First-principles data

Task: estimate the RPBE//r²SCAN+rVV10 result for the reaction 1/2 H2(g) → H(surface) on initially bare wurtzite ZnO(10-10), after adsorbing 17.9 H per nm² (1.34 nm² cell) (remark: not checked against measurements; a rebuilt layer, which a real surface needn't reach).
Answer: mean reaction energy between 11.9 nm⁻² and this coverage 0.10 eV

Task: estimate the RPBE//r²SCAN+rVV10 result for the reaction 1/2 Br2(g) → Br(surface) on initially bare Mo(211), after adsorbing 8.3 Br per nm² (0.97 nm² cell) (remark: r2SCAN+rVV10 missed its lab check; r2SCAN+rVV10's magnetism here may be an artefact).
Answer: average ΔE of reaction over the coverage range from zero to the present coverage -2.11 eV and mean reaction energy between 6.2 nm⁻² and this coverage -1.46 eV

Task: estimate the HSE06//r²SCAN+rVV10 result for the reaction OH(surface) + HCl(g) → Cl(surface) + H2O(g) on Cl-substituted GaN(0001) (8.6 OH replaced per nm², top Ga initially 75% OH-capped and 25% H2O-capped) (surface unit cell of 1.05 nm²) (remark: not checked against measurements; a rebuilt layer, which a real surface needn't reach; the polar slab has an unscreened field; the starting surface has a lower form).
Answer: average ΔE of reaction over the coverage range from zero to the present coverage -0.32 eV and mean reaction energy between 5.7 nm⁻² and this coverage 0.18 eV

Task: estimate the HSE06//r²SCAN+rVV10 result for the reaction H2S(g) → S(surface) + H2(g) on S-adsorbed Ge(100) (θ = 1.6 S/nm², clean starting surface: p(2×2), buckled dimers) (surface unit cell of 1.28 nm²) (remark: r2SCAN+rVV10 missed its lab check on metals; a rebuilt layer, which a real surface needn't reach).
Answer: average ΔE of reaction over the coverage range from zero to the present coverage -0.67 eV

Task: estimate the r²SCAN+rVV10 result for the reaction HCl(g) → Cl(surface) + 1/2 H2(g) on Pd(111) surface carrying 15.3 adsorbed chlorine atoms per nm², with no termination before adsorption (surface unit cell of 0.79 nm²) (remark: this method missed its lab check; a rebuilt layer, which a real surface needn't reach; its electronic state is in doubt; r2SCAN+rVV10's magnetism here may be an artefact).
Answer: average ΔE of reaction over the coverage range from zero to the present coverage -0.32 eV

Q: What does rev-vdW-DF2//r²SCAN+rVV10 give for the reaction 1/2 N2(g) → N(surface) on W(110) surface carrying 1.2 adsorbed nitrogen atoms per nm², with no termination before adsorption (surface unit cell of 0.85 nm²) (remark: r2SCAN+rVV10 missed its lab check)?
A: The average ΔE of reaction over the coverage range from zero to the present coverage is -1.95 eV.

Q: What does RPBE//r²SCAN+rVV10 give for the reaction 1/2 F2(g) → F(surface) on Rh(111) surface carrying 8.0 adsorbed fluorine atoms per nm², with no termination before adsorption (surface unit cell of 0.75 nm²) (remark: r2SCAN+rVV10 missed its lab check; r2SCAN+rVV10's magnetism here may be an artefact)?
A: The average ΔE of reaction over the coverage range from zero to the present coverage is -2.10 eV and the mean reaction energy between 5.4 nm⁻² and this coverage is -1.98 eV.

Task: estimate the RPBE//r²SCAN+rVV10 result for the reaction S(g) → S(surface) on Nb(110) surface carrying 3.3 adsorbed sulfur atoms per nm², with no termination before adsorption (surface unit cell of 0.92 nm²) (remark: r2SCAN+rVV10 missed its lab check).
Answer: average ΔE of reaction over the coverage range from zero to the present coverage -6.04 eV

Task: estimate the r²SCAN+rVV10 result for the reaction Cl(g) → Cl(surface) on initially bare CoSi2(111), ending in a Si-Co-Si trilayer, after adsorbing 12.8 Cl per nm² (1.10 nm² cell) (remark: not checked against measurements; a rebuilt layer, which a real surface needn't reach).
Answer: average ΔE of reaction over the coverage range from zero to the present coverage -3.20 eV

Task: estimate the RPBE//r²SCAN+rVV10 result for the reaction H2S(g) → S(surface) + H2(g) on initially bare Si(100), with buckled dimers (p(2×2)), after adsorbing 10.2 S per nm² (1.18 nm² cell) (remark: r2SCAN+rVV10 missed its lab check on metals; a rebuilt layer, which a real surface needn't reach).
Answer: average ΔE of reaction over the coverage range from zero to the present coverage -0.98 eV

Task: estimate the rev-vdW-DF2//r²SCAN+rVV10 result for the reaction H(surface) + 1/2 Cl2(g) → Cl(surface) + 1/2 H2(g) on diamond(111), with one H on each top C atom, after replacing 9.1 H per nm² by Cl (0.88 nm² cell) (remark: r2SCAN+rVV10 missed its lab check on metals).
Answer: average ΔE of reaction over the coverage range from zero to the present coverage 0.31 eV

Q: What does r²SCAN+rVV10 give for the reaction HF(g) → F(surface) + 1/2 H2(g) on (11-20) face of 4H-SiC, initially bare, after uptake of 7.5 F per square nanometre (surface unit cell of 1.07 nm²) (remark: this method missed its lab check on metals)?
A: The average ΔE of reaction over the coverage range from zero to the present coverage is -1.93 eV.

Task: estimate the r²SCAN+rVV10 result for the reaction O(g) → O(surface) on Ir(100) surface carrying 0.9 adsorbed oxygen atoms per nm², with no termination before adsorption (surface unit cell of 1.18 nm²) (remark: this method missed its lab check).
Answer: average ΔE of reaction over the coverage range from zero to the present coverage -4.96 eV

Task: estimate the (RPA+rSE)@PBEsol//r²SCAN+rVV10 result for the reaction HF(g) → HF(surface, split or whole) on surface formed by adsorbing HF on bare rutile GeO2(110) at an areal density of 5.6 nm⁻² (surface unit cell of 1.07 nm²) (remark: not checked against measurements; sensitive to the slab's thickness).
Answer: average ΔE of reaction over the coverage range from zero to the present coverage -1.53 eV

Q: What does r²SCAN+rVV10 give for the reaction HCl(g) → HCl(surface, split or whole) on bare ZrO2(001) (monoclinic, rearranged, 5.6 HCl adsorbed per nm²) (surface unit cell of 1.07 nm²) (remark: not checked against measurements; a rebuilt layer, which a real surface needn't reach)?
A: The average ΔE of reaction over the coverage range from zero to the present coverage is -1.76 eV and the mean reaction energy between 2.8 nm⁻² and this coverage is -1.33 eV.

Task: estimate the r²SCAN+rVV10 result for the reaction HF(g) → F(surface) + 1/2 H2(g) on Ag(111) surface carrying 3.5 adsorbed fluorine atoms per nm², with no termination before adsorption (surface unit cell of 0.86 nm²) (remark: this method missed its lab check).
Answer: average ΔE of reaction over the coverage range from zero to the present coverage -0.08 eV

Task: estimate the RPBE//r²SCAN+rVV10 result for the reaction HBr(g) → Br(surface) + 1/2 H2(g) on initially bare ZrN(100), after adsorbing 14.3 Br per nm² (0.84 nm² cell) (remark: not checked against measurements; a rebuilt layer, which a real surface needn't reach; its electronic state is in doubt).
Answer: average ΔE of reaction over the coverage range from zero to the present coverage -0.95 eV

Q: What does rev-vdW-DF2//r²SCAN+rVV10 give for the reaction HBr(g) → Br(surface) + 1/2 H2(g) on restructured form of adsorbate-free C54-TiSi2(001) after adsorbing 5.1 Br per nm² (surface unit cell of 1.57 nm²) (remark: not checked against measurements; a rebuilt layer, which a real surface needn't reach)?
A: The average ΔE of reaction over the coverage range from zero to the present coverage is -1.94 eV.

Q: What does RPBE//r²SCAN+rVV10 give for the reaction HCl(g) → HCl(surface, split or whole) on HCl-covered tetragonal SrTiO3(001), TiO2-terminated, at 2.5 HCl per nm², starting from the bare surface (surface unit cell of 1.21 nm²) (remark: not checked against measurements)?
A: The average ΔE of reaction over the coverage range from zero to the present coverage is -1.20 eV and the mean reaction energy between 0.8 nm⁻² and this coverage is -1.11 eV.

Task: estimate the RPBE//r²SCAN+rVV10 result for the reaction 1/2 Br2(g) → Br(surface) on initially bare InP(110), after adsorbing 1.4 Br per nm² (1.47 nm² cell) (remark: r2SCAN+rVV10 missed its lab check on metals).
Answer: average ΔE of reaction over the coverage range from zero to the present coverage -1.03 eV

Task: estimate the HSE06//r²SCAN+rVV10 result for the reaction H2O(g) → O(surface) + H2(g) on Cl/Si0.5Ge0.5(100)-(2×1) (one Cl per dimer atom) + 6.5 O(ads) per nm² (surface unit cell of 1.23 nm²) (remark: r2SCAN+rVV10 missed its lab check on metals; a rebuilt layer, which a real surface needn't reach; one random arrangement of the alloy).
Answer: average ΔE of reaction over the coverage range from zero to the present coverage -1.31 eV

Task: estimate the RPA@PBEsol//r²SCAN+rVV10 result for the reaction O(surface) + 2 HBr(g) → 2 Br(surface) + H2O(g) on initially bare C-type (bixbyite) Y2O3(111) after 2-for-1 substitution of Br for O at 4.6 O sites per square nanometer (surface unit cell of 1.94 nm²) (remark: not checked against measurements; a rebuilt layer, which a real surface needn't reach).
Answer: average ΔE of reaction over the coverage range from zero to the present coverage -2.44 eV

Q: What does RPBE//r²SCAN+rVV10 give for the reaction 1/2 S2(g) → S(surface) on Al(100) surface carrying 12.6 adsorbed sulfur atoms per nm², with no termination before adsorption (surface unit cell of 1.27 nm²) (remark: r2SCAN+rVV10 missed its lab check; a rebuilt layer, which a real surface needn't reach)?
A: The average ΔE of reaction over the coverage range from zero to the present coverage is -2.12 eV and the mean reaction energy between 9.4 nm⁻² and this coverage is -2.30 eV.

Task: estimate the (RPA+rSE)@PBEsol//r²SCAN+rVV10 result for the reaction HF(g) → HF(surface, split or whole) on reconstruction of the clean β-phase Si3N4 (0001) face, after HF adsorption (0.7 molecules nm⁻²) (surface unit cell of 1.50 nm²) (remark: not checked against measurements; its edge-sharing tetrahedra may be unusually reactive).
Answer: average ΔE of reaction over the coverage range from zero to the present coverage -4.14 eV

Q: What does r²SCAN+rVV10 give for the reaction 1/2 O2(g) → O(surface) on initially clean GaAs(110) after adsorption of 17.7 O atoms per nm² (surface unit cell of 1.35 nm²) (remark: this method missed its lab check on metals; a rebuilt layer, which a real surface needn't reach)?
A: The average ΔE of reaction over the coverage range from zero to the present coverage is -2.49 eV and the mean reaction energy between 13.3 nm⁻² and this coverage is -2.29 eV.

Task: estimate the rev-vdW-DF2//r²SCAN+rVV10 result for the reaction 1/2 Cl2(g) → Cl(surface) on Au(111) surface carrying 20.6 adsorbed chlorine atoms per nm², with no termination before adsorption (surface unit cell of 0.87 nm²) (remark: r2SCAN+rVV10 missed its lab check; a lower structure may exist; a rebuilt layer, which a real surface needn't reach).
Answer: average ΔE of reaction over the coverage range from zero to the present coverage -0.62 eV and mean reaction energy between 13.7 nm⁻² and this coverage -0.40 eV

Task: estimate the RPBE//r²SCAN+rVV10 result for the reaction 1/2 N2(g) → N(surface) on initially clean NiSi(010) (Pnma setting, b the shortest axis) after adsorption of 3.5 N/nm² (surface unit cell of 1.13 nm²) (remark: not checked against measurements; a rebuilt layer, which a real surface needn't reach; the starting surface has a lower form).
Answer: average ΔE of reaction over the coverage range from zero to the present coverage -0.45 eV and mean reaction energy between 0.9 nm⁻² and this coverage -0.43 eV

Q: What does RPA@PBEsol//r²SCAN+rVV10 give for the reaction HCl(g) → HCl(surface, split or whole) on α-quartz SiO2(10-10) with 7.6 vicinal silanols per nm², after adsorbing 6.1 HCl per nm² (surface unit cell of 1.31 nm²) (remark: not checked against measurements)?
A: The average ΔE of reaction over the coverage range from zero to the present coverage is -0.22 eV.

Task: estimate the r²SCAN+rVV10 result for the reaction O(surface) + 2 HF(g) → 2 F(surface) + H2O(g) on initially clean α-Al2O3(0001) after 1:2 replacement of oxygen by fluorine (10.2 O nm⁻² replaced) (surface unit cell of 1.37 nm²) (remark: not checked against measurements; a rebuilt layer, which a real surface needn't reach).
Answer: mean reaction energy between 7.3 nm⁻² and this coverage -1.37 eV